## tetragonal Sr3In2O5Se [P4/mmm]
revTPSS results
remark: doubtful
hole mass (harmonic mean over directions): 1.054 m_e

## rhombohedral ordered Ga0.4Al0.6N [R3m]
GGA-PBEsol results
hole mass (harmonic mean over directions): 0.619 m_e
shear modulus (Hill average): 112.8 GPa
Young's modulus (Hill average): 283.9 GPa
elastic constant C11: 383.6 GPa
elastic constant C12: 119.5 GPa

## tetragonal K2AgOI [P4/mmm]
TASK results
remark: doubtful
hole mass (harmonic mean over directions): 1.621 m_e

## tetragonal AuAlSiSe4 [I-4]
AM05 results
hole mass (harmonic mean over directions): 1.052 m_e

## cubic Ag3NbS4 [P-43m]
GGA-PBEsol results
hole mass (harmonic mean over directions): 0.708 m_e
shear modulus (Hill average): 14.70 GPa
Young's modulus (Hill average): 37.88 GPa
elastic constant C11: 66.29 GPa
elastic constant C12: 11.58 GPa

## SrMgAlNbO6 [F-43m]
GGA-PBEsol results
remark: doubtful
hole mass (harmonic mean over directions): 1.254 m_e

## monoclinic BaSrScTaO6 [Cm]
GGA-PBEsol results
remark: doubtful
hole mass (harmonic mean over directions): 1.968 m_e

## BNbO4 [F-43m]
r2SCAN+D3(BJ) results
remark: doubtful
hole mass (harmonic mean over directions): 2.096 m_e

## triclinic Hf2TiSeS5 [P1]
HSE03 results
hole mass (harmonic mean over directions): 0.649 m_e

## monoclinic LiAgAl2Te3Se [Cm]
BEEF-vdW results
remark: doubtful
hole mass (harmonic mean over directions): 0.624 m_e

## trigonal Mg7BeSe8 [P3m1]
GGA-PBEsol results
hole mass (harmonic mean over directions): 0.527 m_e
shear modulus (Hill average): 16.76 GPa
Young's modulus (Hill average): 45.27 GPa
highest zone-centre vibration of the computed cell: 454.3 cm⁻¹
energy of mixing from MgSe and BeSe in the P63mc structure: 23.60 meV/atom
Poisson's ratio (Hill average): 0.351

## CsNa2SbS4 [I-42m]
SOGGA11 results
remark: doubtful
hole mass (harmonic mean over directions): 3.402 m_e